According to r2SCAN with HSE06 band edges, a boron dopant on an oxygen site (BO) in ordered inverse spinel zinc orthostannate in P4122 (8d site, nearest neighbors 2 Zn + 2 Sn, mean bond length 2.11 Å) (remark: a lower state may be missing; an unsure finite-size correction; the host's gap may be too narrow; the carriers probably lie mostly on the host's atoms) has a transition level ε(+5/+3) measured from the VBM of 1.41 eV and a transition level ε(+5/+3) measured down from the CBM of 1.86 eV.

According to DD-RSH-CAM + a hydrogenic model with r2SCAN's band mass, the sodium interstitial (Na_i) in zinc blende ZnS in F-43m (remark: a lower state may be missing; this method missed its lab check) has a transition level ε(+1/0) measured from the VBM of 4.06 eV and a donor ionization energy (+1/0) of 0.04 eV.

At the r2SCAN level, a pair made of an yttrium dopant on a titanium site and a magnesium dopant on a titanium site (YTi–MgTi) in anatase (titanium dioxide) (lowest-energy structure taken separately for each charge) (remark: the pair may not be bound; its two charges lie on unlike sites or axes; not checked against measurements) shows a transition level ε(-1/-3) measured from the VBM of 0.66 eV, a dε(-1/-3)/dP, referenced to the VBM of -4 meV/GPa and a rate of change with pressure of EC − ET for the (-1/-3) level of 0 meV/GPa.

At the DD-RSH-CAM level, a cobalt dopant on an aluminum site (CoAl) in InAl3P4 in P-43m (alloy with ordered site occupancies) (remark: less sure for a partly filled d or f shell; this method missed its lab check) shows an acceptor ionization energy (0/-1) of 0.35 eV and a transition level ε(0/-1) measured down from the CBM of 2.20 eV.

At the HISS level, a pair made of the fluorine interstitial and sulfur at a substitutional site (F_i–S_Ge) in diamond-cubic germanium in Fd-3m (net spin moment: 1 μB for charge 0, 0 μB for charge -1) (remark: one charge is never the lowest (negative U); it has rearranged away from the named sites; this method missed its lab check) shows an acceptor ionization energy (0/-1) of 0.86 eV and a transition level ε(0/-1) measured down from the CBM of 0.20 eV.

According to r2SCAN, a platinum dopant on a zirconium site (PtZr) in m-zirconia (total magnetic moment 1 μB for q = -1 and 0 μB for q = -2, metastable configuration at q = -2) (remark: one charge is never the lowest (negative U); this method missed its lab check) has a transition level ε(-1/-2) measured from the VBM of 3.19 eV and a transition level ε(-1/-2) measured down from the CBM of 0.96 eV.

According to HSE06, a pair made of a chlorine dopant on a carbon site and a carbon-on-silicon antisite defect (ClC–CSi) in 4H-silicon carbide in P63mc (h site of C, k site of Si, net magnetization 0 μB in the +3 charge state and 1 μB in the +2 charge state, +2 charge state in a metastable structure) has a transition level ε(+3/+2) measured from the VBM of 0.95 eV and a transition level ε(+3/+2) measured down from the CBM of 2.19 eV.

At the HSE06 level, the tantalum interstitial (Ta_i) in magnesium aluminate spinel in Fd-3m (remark: a lower state may be missing; spin-orbit coupling matters here, and is left out; less sure for a partly filled d or f shell; the host's gap may be too narrow; this method missed its lab check) shows a transition level ε(+1/0) measured from the VBM of 6.08 eV, a donor ionization energy (+1/0) of 1.10 eV, an acceptor ionization energy (0/-1) of 6.77 eV and a transition level ε(0/-1) measured down from the CBM of 0.41 eV.

At the HSE06 level, a palladium dopant on a tellurium site (PdTe) in paratellurite (tellurium dioxide) (remark: less sure for a partly filled d or f shell; the host's gap may be too narrow) shows a transition level ε(+1/-1) measured from the VBM of 0.78 eV, a transition level ε(+1/-1) measured down from the CBM of 3.41 eV, a transition level ε(-1/-2) measured from the VBM of 1.29 eV, a transition level ε(-1/-2) measured down from the CBM of 2.90 eV, a transition level ε(-2/-3) measured from the VBM of 3.14 eV and a transition level ε(-2/-3) measured down from the CBM of 1.06 eV.

According to HSE06, a pair made of a gallium vacancy and an iron dopant on a gallium site (VGa–FeGa) in wurtzite gallium nitride in P63mc (total magnetic moment 6 μB for q = -2 and 5 μB for q = -3, metastable configuration at q = -3) (remark: the spin is unsure) has a transition level ε(-2/-3) measured from the VBM of 2.21 eV and a transition level ε(-2/-3) measured down from the CBM of 1.00 eV.

According to HISS, a pair made of a silicon vacancy and a boron dopant on a silicon site (VSi–BSi) in zinc blende SiGe (ordered compound, not a random alloy, M_tot(q = 0) = 1 μB, M_tot(q = -1) = 2 μB) (remark: the spin is unsure; this method missed its lab check) has an acceptor ionization energy (0/-1) of 0.55 eV and a transition level ε(0/-1) measured down from the CBM of 0.80 eV.

At the r2SCAN level, a pair made of a hafnium dopant on a silicon site and a fluorine dopant on an oxygen site (HfSi–FO) in alpha-quartz silica (total magnetic moment 1 μB for q = 0 and 0 μB for q = -1, metastable configuration at q = -1) (remark: it has rearranged away from the named sites; one charge is never the lowest (negative U); this method missed its lab check) shows an acceptor ionization energy (0/-1) of 3.86 eV and a transition level ε(0/-1) measured down from the CBM of 2.74 eV.

At the HSE06 level, a pair made of a niobium dopant on a tin site and an indium dopant on a tin site (NbSn–InSn) in rutile tin dioxide in P42/mnm (lowest-energy structure taken separately for each charge) (remark: not checked against measurements) shows a transition level ε(+1/0) measured from the VBM of 0.24 eV, a dε(+1/0)/dP, referenced to the VBM of -7 meV/GPa and a rate of change with pressure of EC − ET for the (+1/0) level of 62 meV/GPa.

According to r2SCAN with HSE06 band edges + a polaron self-interaction correction, a bismuth dopant on a zinc site (BiZn) in MgZn7Se8 in F-43m (ordered-alloy cell, site 4b, Se coordination number 4, mean interatomic distance to these Se atoms 2.47 Å) (remark: spin-orbit coupling matters here, and is left out; the host's gap may be too narrow) has a transition level ε(+1/0) measured from the VBM of 1.98 eV and a donor ionization energy (+1/0) of 0.52 eV.

According to r2SCAN with HSE06 band edges + a polaron self-interaction correction, Gd on Al's site in GaAl7N8 in Cm (an ordered alloy, on the 2a site with 4 N neighbours at a mean 1.90 Å) (remark: the host's gap may be too narrow; 4f levels left out) has a transition level ε(+1/0) measured from the VBM of 0.49 eV and a donor ionization energy (+1/0) of 4.74 eV.

According to HISS, a tungsten vacancy (VW) in 2H-tungsten diselenide (total magnetic moment 2 μB for q = 0 and 3 μB for q = -1, metastable configuration at q = 0) (remark: the spin is unsure; this method missed its lab check) has an acceptor ionization energy (0/-1) of 0.38 eV and a transition level ε(0/-1) measured down from the CBM of 1.16 eV.

According to HSE06, a pair made of the nickel interstitial and gallium at a substitutional site (Ni_i–Ga_Si) in diamond cubic silicon (net spin moment: 1 μB for charge 0, 0 μB for charge -1) has an acceptor ionization energy (0/-1) of 0.69 eV and a transition level ε(0/-1) measured down from the CBM of 0.45 eV.

At the G0W0@r2SCAN + r2SCAN relaxation energies level, Ir on Si's site in Si2CN4 in Aea2 (remark: spin-orbit coupling matters here, and is left out; less sure for a partly filled d or f shell; a charge may not be stable; an unsure finite-size correction; the carriers may be the host's own; the host's gap may be too narrow; not converged with the cell's size; not checked against measurements) shows a transition level ε(-3/-4) measured from the VBM of 6.28 eV.

According to r2SCAN, Ni interstitial in a-La2O3 (averaged over the lowest-energy site in each cell) (remark: not checked against measurements; a learned potential made the glass) has a transition level ε(+3/+2) measured from the VBM of 0.54 eV and a transition level ε(+2/+1) measured from the VBM of 1.69 eV.

According to r2SCAN, a nickel dopant on a gallium site (NiGa) in zinc blende gallium phosphide in F-43m (net spin moment: 2 μB for charge -1, 1 μB for charge -2) (remark: this method missed its lab check) has a transition level ε(-1/-2) measured from the VBM of 1.32 eV and a transition level ε(-1/-2) measured down from the CBM of 0.52 eV. Measurements on GaP (F-43m) find a defect level above the valence band of 1.55 eV (for Ni, double acceptor (2-/-), substitutional on cation site) and a defect level below the conduction band of 0.82 eV (for Ni, second acceptor, substitutional, DLTS and transient capacitance).

At the DD-RSH-CAM level, the boron interstitial (B_i) in antimonselite (antimony selenide) (remark: a lower state may be missing; this method missed its lab check) shows a transition level ε(+3/+1) measured from the VBM of 0.51 eV, a transition level ε(+3/+1) measured down from the CBM of 0.86 eV, a transition level ε(+1/-1) measured from the VBM of 1.23 eV and a transition level ε(+1/-1) measured down from the CBM of 0.15 eV.

At the HSE06 level, Ga on P's site in zinc-blende InP in F-43m (in its lowest form at each charge) (remark: the same atoms are lower as another defect; the spin is unsure) shows a transition level ε(+1/0) measured from the VBM of 0.51 eV, a dε(+1/0)/dP, referenced to the VBM of -17 meV/GPa and a rate of change with pressure of EC − ET for the (+1/0) level of 105 meV/GPa.

According to dielectric-dependent range-separated hybrid r2SCAN, substitutional V on the W site next to a vacancy of S in a freestanding 2H-WS2 monolayer (remark: a charge is only barely stable; such values missed their lab check) has a transition level ε(+1/0) measured from the VBM of 0.12 eV, a donor ionization energy (+1/0) of 2.81 eV and a (+1/0) transition level referenced to vacuum of -6.31 eV.

At the r2SCAN level, a pair made of a zirconium dopant on a gallium site and a lithium dopant on a gallium site (ZrGa–LiGa) in β-gallium oxide (lowest-energy structure taken separately for each charge) (remark: its two charges lie on unlike sites or axes; not checked against measurements) shows an acceptor ionization energy (0/-1) of 0.48 eV, a dε(0/-1)/dP, referenced to the VBM of 17 meV/GPa and a rate of change with pressure of EC − ET for the (0/-1) level of 28 meV/GPa.